Computed values

reaction Ta(CH3)3Cl2* + AlI3* → Ta(CH3)3Cl* + AlClI3* on the Al-terminated Al3Ta(110) surface
functional: harmonic transition-state theory on RPBE//rev-vdW-DF2
remark: an adsorbed state has a lower form, perhaps behind a barrier; no saddle was found on the path; further bonds break past the saddle
log10 of the site-normalized forward rate constant in s⁻¹ at unit coverages, 200 °C: 7.2
log10 of the site-normalized forward rate constant in s⁻¹ at unit coverages, 300 °C: 8.6
log10 of the site-normalized forward rate constant in s⁻¹ at unit coverages, 400 °C: 9.6

reaction MoCp2Cl2* + O* → MoCpCl2* + cyclo[CH(O)CHCHCHCH]* on Mo(110)
functional: harmonic transition-state theory on r2SCAN+rVV10//rev-vdW-DF2
remark: the same calculation in rev-vdW-DF2 missed its lab check on barriers; the barrier may be far too high, as the path may not begin at the reactant's lowest pose; only an estimate, as no saddle converged; further bonds break past the saddle
log10 of the site-normalized forward rate constant in s⁻¹ at unit coverages, 200 °C: 2.3
log10 of the site-normalized forward rate constant in s⁻¹ at unit coverages, 300 °C: 4.1
log10 of the site-normalized forward rate constant in s⁻¹ at unit coverages, 400 °C: 5.4
log10 of the backward rate constant in site⁻¹ s⁻¹ at 300 °C and unit coverages: -7.6

dissociation of adsorbed Ir(C2H4)(acac) into adsorbed Ir(C2H4) and adsorbed acetylacetonate on the (211) surface of Ir, acac: acetylacetonate
functional: harmonic transition-state theory on optB88-vdW//rev-vdW-DF2
remark: the same calculation in rev-vdW-DF2 missed its lab check on barriers
log10 of the forward rate constant in s⁻¹ at 200 °C: 8.1
log10 of the forward rate constant in s⁻¹ at 300 °C: 8.8
log10 of the forward rate constant in s⁻¹ at 400 °C: 9.4
log10 of the backward rate constant in site⁻¹ s⁻¹ at 300 °C and unit coverages: 4.2

the reaction SiHCH3* → CH3* + SiH* on Si-terminated IrSi(011) (axes b < a < c)
functional: harmonic transition-state theory on optB88-vdW//rev-vdW-DF2
remark: the same calculation in rev-vdW-DF2 missed its lab check on barriers
log10 of the forward rate constant in s⁻¹ at 200 °C: 3.2
log10 of the forward rate constant in s⁻¹ at 300 °C: 4.8
log10 of the forward rate constant in s⁻¹ at 400 °C: 6.0
log10 of the backward rate constant in site⁻¹ s⁻¹ at 300 °C and unit coverages: 5.2

the reaction TiHI3* + H* → TiI3* + H2* on Al-terminated γ-TiAl(110)
functional: harmonic transition-state theory on RPBE//rev-vdW-DF2
remark: the saddle is only one stage's, and another may be higher; a lower path, on which other bonds change too, may exist; DFT didn't follow the whole path
log10 of the site-normalized forward rate constant in s⁻¹ at unit coverages, 200 °C: -0.4
log10 of the site-normalized forward rate constant in s⁻¹ at unit coverages, 300 °C: 2.1
log10 of the site-normalized forward rate constant in s⁻¹ at unit coverages, 400 °C: 3.8
log10 of the backward rate constant in site⁻¹ s⁻¹ at 300 °C and unit coverages: 5.0

cleavage of hydrogen from surface-bound CH2N, with HCN and H both staying adsorbed, on NiSi2(111) terminated by silicon
functional: harmonic transition-state theory on RPBE//rev-vdW-DF2
remark: the barrier may be too low, as DFT didn't follow the whole path
log10 of the forward rate constant in s⁻¹ at 200 °C: 0.3
log10 of the forward rate constant in s⁻¹ at 300 °C: 2.6
log10 of the forward rate constant in s⁻¹ at 400 °C: 4.2
log10 of the backward rate constant in site⁻¹ s⁻¹ at 300 °C and unit coverages: 7.9

reaction Mo(HN(CH3)2)(N(CH3)2)2N* → Mo(N(CH3)2)2N* + HN(CH3)2* on Mo/N-terminated β-Mo2N(001)
functional: harmonic transition-state theory on RPBE//rev-vdW-DF2
remark: only an estimate, as no saddle converged
log10 of the forward rate constant in s⁻¹ at 200 °C: 3.8
log10 of the forward rate constant in s⁻¹ at 300 °C: 5.7
log10 of the forward rate constant in s⁻¹ at 400 °C: 7.0
log10 of the backward rate constant in site⁻¹ s⁻¹ at 300 °C and unit coverages: 2.3

reaction cyclo[CH(SiCl)CHCHCHCH]* → (Cp)* + SiCl* on Ni/Si-terminated NiSi(010) (axes b < a < c)
functional: harmonic transition-state theory on r2SCAN+rVV10//rev-vdW-DF2
remark: the same calculation in rev-vdW-DF2 missed its lab check on barriers
log10 of the forward rate constant in s⁻¹ at 200 °C: 5.5
log10 of the forward rate constant in s⁻¹ at 300 °C: 6.9
log10 of the forward rate constant in s⁻¹ at 400 °C: 7.9
log10 of the backward rate constant in site⁻¹ s⁻¹ at 300 °C and unit coverages: 4.0